Computed values

1. model native oxide of Cu: Cu₂O(100), bridging OH coverage 5.6 per nm², reaction Ru(EtCp)(NC4H4) → Ru(NC4H4)* + EtCp* (Ru(EtCp)(NC4H4) = (ethylcyclopentadienyl)(pyrrolyl)ruthenium), 1.43 nm² cell: rev-vdW-DF2//r2SCAN+rVV10 (remark: r2SCAN+rVV10 missed its lab check on barriers) reaction barrier from the adsorbed state 3.53 eV, transition-state energy relative to the separated reactants 2.56 eV
2. amorphous SiO2 with 4.1 OH per nm², MoO2Cl2 adsorbed on a full inhibitor layer of (3-aminopropyl)triethoxysilane (bound by APTES + H* → SiC7H18NO2* + C2H6O; 1.4 per nm²), less one molecule per cell,, 1.45 nm² cell, gas at 10 Pa: transition-state theory on rev-vdW-DF2//r2SCAN+rVV10 (remark: not checked against measurements; one patch of a glass that a learned potential made; the slab has a lower form; with estimated vibrations) log10(θ) at adsorption-desorption equilibrium for the intact molecule, 400 °C, reactions ignored -7.3
3. CH3CH2C(C)O adsorbed on Mo(321): r2SCAN+rVV10//rev-vdW-DF2 (remark: the same calculation in rev-vdW-DF2 missed its lab check) ΔE_form with CH₄, H₂O and H₂ gases as the energy reference 1.92 eV
4. isolated Zn⁰–Cd⁰ atom pair, lowest electronic state found, spin-unrestricted: scalar-relativistic r2SCAN net number of unpaired electrons at 0.8 Å 2, net number of unpaired electrons at 0.9 Å 2, net number of unpaired electrons at 1 Å 2, net number of unpaired electrons at 1.1 Å 2, net number of unpaired electrons at 1.2 Å 2, net number of unpaired electrons at 1.3 Å 2
5. a-HfO₂ (6.7 OH/nm²), Cl atom (bonded to Al; accepting an H bond from O) of intact adsorbed AlMe2Cl, coverage 0.84 per nm²: r2SCAN ΔSCF on r2SCAN+rVV10 geometries (remark: not checked against measurements; one small patch, and a learned potential made the glass) core-level Cl 2p3/2 binding-energy shift (relative to Cl bonded to Al in gaseous AlMe2Cl) -2.20 eV, initial-state part of the Cl 2p3/2 shift (relative to Cl bonded to Al in gaseous AlMe2Cl) -0.97 eV, final-state (screening) part of the Cl 2p3/2 shift (relative to Cl bonded to Al in gaseous AlMe2Cl) -1.23 eV
6. the aqueous half-reaction [MoO4]²⁻ + 2 H2O + H⁺ + e⁻ ⇌ [MoO(OH)5]²⁻: ωB97M-V/C-PCM//B3LYP-D4 with no outer waters (remark: the same calculation in ωB97M-V/SMD missed its lab check) standard electrode potential relative to the standard hydrogen electrode (SHE) -0.77 V
7. NH₃ adlayer on the Ni(111) surface, 0.85 nm² cell: rev-vdW-DF2 work function at an adsorbate density of 4.7 nm⁻² 2.63 eV, mean net charge per adsorbate from Bader analysis, coverage 4.7 per nm² 0.03 e, work function at an adsorbate density of 5.9 nm⁻² 2.52 eV, mean net charge per adsorbate from Bader analysis, coverage 5.9 per nm² -0.01 e
8. B at the Σ5 (210)[001] symmetric tilt grain boundary in fcc Rh, one solute atom per 0.81 nm²: r²SCAN (remark: not checked against measurements; the host has moments that may be an artifact) E(solute at its most stable site on either fracture surface) − E(solute on an interstitial site in bulk Rh) -0.99 eV
9. gas-phase reaction Sn(vinyl)Cl3 → SnHCl3 + C2H2: CCSD(T)//PBE0-D3(BJ) (remark: not checked against measurements) ΔH_298K for the reaction 169.2 kJ/mol
10. the second transition state in the aqueous cleavage of the B-F bond of [B(OH)3-F]⁻ by acid hydrolysis with H3O⁺, 3 further explicit waters, etchant at 1 mol/L, dissociative path; at this point: B-O forms and H transfer: B3LYP-D4/C-PCM d(B–F) for the bond to the leaving group 3.919 angstrom, unsigned wavenumber of the imaginary mode 219 cm⁻¹, forming B–O bond distance 1.940 angstrom, angle between the incoming and leaving groups at the reaction center 37 degrees
11. a-InGaZnO₄ with 6.9 OH/nm², reaction O-H* + AlMe3 → O-AlMe2* + CH4 (first ligand exchange), 1.16 nm² cell: rev-vdW-DF2//r2SCAN+rVV10 (remark: not checked against measurements; one patch of a glass that a learned potential made) pre-reaction adsorption energy, negative when bound -1.59 eV, overall reaction energy, from separated reactants to separated products -2.85 eV, reaction energy at the most stable site found, from separated reactants to separated products -2.97 eV, reaction energy ΔE, separated reactants → adsorbed products (before desorption) -3.07 eV, E_des of the gaseous product 0.22 eV
12. near-interfacial V_O defect with one Cl atom added, a-HfO₂ on a-In₂O₃, 1.3 Å into the amorphous In2O3 from interface 1: HSE06 (remark: one site in one model; a nearby site is lower; a lower state of another sort isn't counted; a lower structure may be missing; not checked against measurements) Cl binding energy with E_F at the valence band edge of a-In₂O₃ (free-atom reference, positive = bound) -0.96 eV, energy released on binding a free Cl atom, with the Fermi level at mid-gap of amorphous In₂O₃ 0.06 eV, E_b(Cl) at E_F = E_C of a-In₂O₃ (vs. free Cl atom, E_b > 0 means bound) 1.07 eV
13. MFM capacitor at 0 V (ferroelectric: Pca21 Hf₀.₅Zr₀.₅O₂ (001), both electrodes: Ir (001)), 8 cation planes thick, ordered alloy, fcc Ir strained to fit the film, abrupt single-domain model, polarization counted from cubic fluorite, planes counted from the interface that the polarization points away from: r2SCAN+rVV10 (remark: not checked against measurements; the electrode is strained by up to 7.4%; an electrode reconstructed) mean Bader charge per cation in cation plane 7 2.67 e, mean Bader charge per cation in cation plane 8 2.44 e
14. Ge(SiH₃)(OH)₂-SiH₃ + NH₄⁺/F⁻ (aqueous Ge–Si cleavage, SiGe cluster model), 3 further explicit waters, etchant at 1 mol/L, its parts already together, associative path: r2SCAN-D4/SMD//B3LYP-D4 (remark: this method missed its lab check) free energy of the product complex with respect to the isolated reactants at 25 °C 0.6 kJ/mol
15. coherently strained Co on Rh(111): r2SCAN+rVV10 lattice misfit of the film to the substrate, relative to the film's own hcp (0001) (positive = film under tensile strain) 8.7 %
16. CoAl/ZrO₂/CoAl capacitor (polar Pca2_1 (001) film, (110) electrodes, short-circuited), 8 cation planes thick, CsCl-type CoAl strained to fit the film, abrupt single-domain model, polarization counted from cubic fluorite: RPBE on r2SCAN+rVV10 geometries (remark: the same calculation in r2SCAN+rVV10 missed its lab check; the electrode is strained by up to 6.5%; sensitive to spin; includes any change in the interface's bonding) electron barrier with polarization pointing away from the electrode minus that with it pointing toward the electrode -0.72 eV
17. oxidation of the Si–Ge bond in the SiGe cluster model SiH(OH)₂-GeH₃ by HO₂⁻ in water, 3 further explicit waters, etchant at 1 mol/L, multistep oxidation: ωB97M-V/SMD//B3LYP-D4 (remark: this method missed its lab check; ωB97M-V's barriers for Ge and SiGe are far above those from measured etch rates) gas-phase electronic contribution to the activation free energy at 25 °C 12.8 kJ/mol, continuum solvation contribution to the Gibbs energy of activation at 25 °C 10.4 kJ/mol, ΔZPE‡ at 25 °C 1.2 kJ/mol, thermal correction to ΔH‡ at 25 °C (ZPE not included) -3.0 kJ/mol, ΔG‡ − ΔH‡ at 25 °C (entropic term, −TΔS‡) 8.1 kJ/mol
18. Al-terminated γ-TiAl(110) with one Ti atom replaced by P at a depth of 1.3 Å, indices of the four-atom cell: rev-vdW-DF2 (remark: this method missed its lab check on pure metals) substitutional incorporation energy (P source: gaseous PH₃ minus 3/2 H₂, Ti sink: crystalline Ti) -0.80 eV, segregation energy relative to the equivalent site 4.2 Å below the surface (negative if this site is favored) -0.24 eV
19. interstitial B at the Σ3 (112)[1-10] symmetric tilt grain boundary in L12 Al3Sc, most stable site, one solute atom per 1.64 nm²: r²SCAN solute-to-nearest-Al distance for the B solute 2.12 angstrom, solute-to-nearest-Sc distance for the B solute 2.65 angstrom, Voronoi volume of the B solute 10.3 Å^3
20. amorphous In-Ga-Zn oxide (In:Ga:Zn = 2:1:1), O atom (bonded to 2 In and 1 Ga; 3.99 Å from the defect) at an O vacancy (charge +2; the missing O was bonded to 4 In; nearest metals In at 2.1 Å, In at 2.2 Å, In at 2.6 Å, In at 2.9 Å and In at 3.5 Å): LAK on r2SCAN geometries (remark: such values missed their lab check; a learned potential made the glass) ¹⁷O quadrupolar coupling constant C_Q 3.14 MHz
21. the reaction TiCl4* + SiCl3* → TiCl3* + SiCl4* on Si-terminated C49-TiSi2(021) (axes a < c < b): RPBE//rev-vdW-DF2 (remark: this method puts whole depositions too far uphill; the surface itself rearranges) reaction energy E_rxn, non-interacting separate adsorbates 0.28 eV
22. antipolar Pbca HfO₂ co-doped with 6.25% Nb on the cation sublattice and 3.12% N on the anion sublattice, stress-free, one quasi-random Hf30Nb2O62N2 cell: HSE06 on r2SCAN+rVV10 geometries (remark: not checked against measurements) ΔE_HOMO relative to the polar Pca2_1 phase, aligned at the anions 0.13 eV, conduction-band offset relative to the polar Pca21 phase (anion-aligned) -0.10 eV
23. In-Ga-Zn oxide (amorphous, 3:1:1 metal atomic ratio), O atom (bonded to 2 In and 1 Zn; 3.85 Å from the defect) at an O vacancy (charge +2; the missing O was bonded to 2 In and 2 Zn; nearest metals In at 2.0 Å, Zn at 2.3 Å, Zn at 2.3 Å, In at 3.0 Å and Zn at 3.4 Å): r²SCAN (remark: such values missed their lab check; a learned potential made the glass; includes a lasting rearrangement of the glass) ¹⁷O quadrupolar coupling constant C_Q 2.67 MHz, electric field gradient asymmetry parameter 0.87
24. a 2-atom Pt cluster on W(110), lowest form found, unreacted with the surface: RPBE (remark: the same calculation in r2SCAN+rVV10 missed its lab check) per-atom dissociation energy of the supported cluster into isolated adatoms -0.01 eV, binding energy of one atom to the rest of the adsorbed cluster, relative to an isolated adatom (positive if bound) -0.03 eV, energy per metal atom referenced to the bulk phase of the metal -1.04 eV, mean adsorption energy per atom relative to free atoms (positive = exothermic) 5.87 eV